DFT results

- gas-phase negative ion formation via e⁻ + AlF$_{2}$Cl → AlFCl + F⁻: r2SCAN-D4//ωB97X-D3(BJ) (remark: not checked against measurements) thermochemical threshold at 0 K 3.19 eV
- a-Al$_{2}$O$_{3}$ with an OH site density of 7.2 sites/nm², bis(ethylbenzene)molybdenum adsorbed on a full inhibitor layer of acetic acid (bound by AcOH + OH* → C2H3O2* + H2O; 5.4 per nm²), less one molecule per cell,, supercell area of 1.11 nm²: rev-vdW-DF2//r2SCAN+rVV10 (remark: not checked against measurements; one patch of a glass that a learned potential made; the reference layer relaxed to a lower form; the slab has a lower form) energy change on adsorption of the intact molecule (negative if bound) -0.57 eV
- InGaZnO4 (P2/m), Ga on Zn's site next to Zn on Ga's site, Ga and Zn ordered in rows, charge +1, spin 1/2, about C1 symmetry, nucleus: Zn with 4 O at 1.93 to 2.05 Å, part of the defect, 2.49 Å from the atom with the most spin: DD-PBE0 on HSE06 geometries zinc-67 nuclear quadrupole coupling constant (NQCC) 10.3 MHz, site spin magnetisation (Voronoi-cell integration) 0.009 electrons
- amorphous phase of GeO$_{2}$, reaction Ge-O + H2O → Ge-OH + H-O of one molecule with one Ge-O bond, one representative site, d(Ge–O) = 1.76 Å, ∠Ge–O–Ge = 126°, attacked Ge bound to 4 O, leaving O to 2 Ge: PBE0-D3(BJ) on r2SCAN+rVV10 geometries (remark: a learned potential made the glass; the highest of 2 saddles) calculated HOMO–LUMO gap of the transition-state cell at Γ 5.75 eV
- gas-phase dissociation OtBu⁺ (rearranged) → Me2CO⁺ + CH3, parent molecule: tert-butoxyl radical: ωB97M-V//ωB97X-D3(BJ) (remark: not checked against measurements) ΔE$_{diss}$(0 K) 3.82 eV
- rock-salt MgO supercell with 1 of its 16 Mg atoms replaced by Be, (111) film clamped to the lattice of TiN, space group Cm, pseudocubic axes a ≤ b ≤ c, single domain at 0 K and fixed strain: DFT-PBEsol (remark: not checked against measurements; r2SCAN+rVV10 misses the rise in permittivity seen in real (Be,Mg)O films) effective out-of-plane k value over ±1 MV/cm 10.4, electric-field-induced polarisation at 1 MV/cm along the stiffer of the two film-normal directions 0.83 μC/cm2, out-of-plane energy storage density at 1 MV/cm (stiffer polarity) 0.41 J/cm³
- SiOCH model surface of methylated a-SiO$_{2}$ (2.8 Si-CH$_{3}$/nm², 1.4 OH/nm²), reaction Ru(dmbd)(CO)3 → Ru(dmbd)(CO)2* + CO (Ru(dmbd)(CO)3 = tricarbonyl(2,3-dimethylbutadiene)ruthenium), in-plane cell area 1.45 nm², pressure of the gas 10 Pa: transition-state theory on ωB97M-V//r2SCAN+rVV10 (remark: r2SCAN+rVV10 missed its lab check on sticking probabilities; one patch of a glass that a learned potential made; the slab may have a lower form) Arrhenius activation energy of the surface reaction starting from the adsorbed state at 250 °C 1.62 eV, log10 of the first-order rate constant for reaction of the adsorbed species, in s⁻¹, at 250 °C -2.5, log10 of the rate constant of the reverse reaction in s⁻¹ at 250 °C 7.0, base-10 logarithm of the reactive sticking coefficient, 250 °C -15.2
- (111) surface of iridium with 25% of its fcc hollows occupied by oxygen in a 2×2 superstructure, surface Ir atom (bonded to 9 Ir, and to Cl of the adsorbate; 1.2 Å below the adsorbate-free surface's top heavy atom) beside reacted HCl (split into Cl (on Ir) and H (on Ir)), 0.98 nm⁻² coverage: r2SCAN on r2SCAN+rVV10 geometries (remark: other products may be lower) ground-state Bader charge of Ir 0.14 e, Ir Bader charge (core-hole state, incl. hole charge) -0.04 e
- SiHBr$_{3}$(a) → SiHBr$_{2}$(a) + Br(a) on the Mo(321) facet: RPBE//rev-vdW-DF2 (remark: it probably has a faster way to split; no saddle, as the path falls straight to the products; a reactant or product has no intact minimum; further bonds break past the saddle) maximum energy along the proposed reaction path, relative to the gas-phase reactant -1.78 eV
- m-hafnium oxide, N-on-O substitution (NO), oxygen site having 3 hafnium neighbours, mean distance 2.08 Å, excess of spin-up over spin-down worth 0 μB at charge +3 and 1 μB at charge +2, charge +3 relaxed to a metastable form: DD-r2SCAN + one-dimensional multiphonon theory with HSE06 coupling (remark: one charge is never the lowest (negative U); a lower electronic state was found; the host also self-traps holes; the repulsion is overstated; such values missed their lab check badly, and real capture can be far faster) hole capture cross section by direct multiphonon emission at 300 K for the defect in charge state +2 1.7e-20 cm²
- hcp Ru(10-10) with an ordered adlayer of one O atom per primitive surface cell, cut with its top layer 0.78 Å above the next, primitive surface cell: DFT-r2SCAN (remark: not checked against measurements; the layer's order was imposed; the layer has no moiré or disorder to scatter from) interband reflection probability of electrons 0.50
- Rh(111)/CuAl(010) heterointerface (fcc Rh, C2/m CuAl), lower crystal first, 11:1 ratio of surface cells, max. strain 2.4%, 5° between close-packed directions of adjacent crystals: PBEsol + Landauer transport (remark: the same calculation in r2SCAN missed its lab check on sharp joins of pure metals; an idealized interface; a lower structure may exist) resistance–area product (RA) 1.14 fΩ m², R̄ (incident from bottom Rh) 79.1 %, R̄ for electrons incident from the upper CuAl 27.0 %, area-normalized Landauer conductance 0.4645 ×10¹⁵ S/m²
- bare W(110), C atom (in C2H5; bonded to 3 H and C, and to W of the surface; one of 2 alike) of reacted AlEt3 (split into C2H5Al (on W) and 2 × C2H5 (on W)), coverage 0.88 per nm²: r2SCAN+rVV10 (remark: other products may be lower) shortest C–H bond length 1.09 Å, longest C–H bond length 1.15 Å, length of the C–C bond 1.52 Å, adsorbate–surface C–W bond length 2.54 Å, z − z(top heavy atom of the adsorbate-free surface) 2.6 Å
- In$_{2}$O$_{3}$ (amorphous), O atom (bonded to 4 In at 2.15 to 2.32 Å), melt-quench model no. 1, without defects: DFT-r2SCAN (remark: such values missed their lab check; a learned potential made the glass; the sign means little, as η is near 1) ¹⁷O quadrupole coupling C_Q (eQV_zz/h) -1.36 MHz, asymmetry η$_{Q}$ of the quadrupole coupling tensor 0.94
- SiMe3Cl adsorbed on fluorinated monoclinic ZrO2(-111), with 18.0 F per nm², undissociated, 0.75 molecules/nm²: HSE06-D3//r2SCAN+rVV10 (remark: not checked against measurements; the surface is metastable, as it has a lower form; a bond of the surface opens) binding energy to the surface (negative if bound) -0.81 eV
- cubic yttrium oxide (Ia-3, No. 206), H at an interstitial site (H$_{\mathrm{i}}$), 0 charge state, S = 1/2, symmetry close to C3: r2SCAN on HSE06 geometries (remark: this charge is never the stable one) total spin population on the H atoms 0.58 electrons, total spin population on the O atoms 0.41 electrons, total spin population on the Y atoms 0.00 electrons